Calculated properties

crystal & symmetry & case & theory & result & experimental value \\
\hline
Pd3Si & Pm-3m & - & PBEsol+DMFT at 600 K with a fixed double counting, paramagnetic & energy gap from paramagnetic DMFT 0.0 eV; correlation-induced mass enhancement calculated with DMFT 1.06; DMFT Sommerfeld coefficient per mole of formula units 1.5 mJ/(mol K²); max. local √⟨m_z²⟩ (DMFT) 0.72 μ_B; largest long-lived local moment along one axis in paramagnetic DMFT 0.02 μ_B & - \\
B20 MnSi & P213 & double counting: fixed, bands: r2scan, kelvin: 300 & r2SCAN+DMFT at 300 K with a fixed double counting, paramagnetic & energy gap from paramagnetic DMFT 0.0 eV; largest long-lived local moment along one axis in paramagnetic DMFT 0.43 μ_B; max. local √⟨m_z²⟩ (DMFT) 1.93 μ_B & band gap 0 eV (a metal, no gap) \\
GdNi$_{4}$Si & Cmmm, orthorhombic & - & r2SCAN+DMFT at 600 K with a fixed double counting, paramagnetic & energy gap from paramagnetic DMFT 0.0 eV; correlation-induced mass enhancement calculated with DMFT 1.23; DMFT Sommerfeld coefficient per mole of formula units 9.8 mJ/(mol K²); max. local √⟨m_z²⟩ (DMFT) 0.98 μ_B; largest long-lived local moment along one axis in paramagnetic DMFT 0.05 μ_B & - \\
rhombohedral chromium sesquiselenide & R-3, rhombohedral & - & PBEsol+DMFT at 600 K with a fixed double counting, paramagnetic & energy gap from paramagnetic DMFT 0.0 eV; max. local √⟨m_z²⟩ (DMFT) 3.49 μ_B; long-time local moment from DMFT 3.26 μ_B & - \\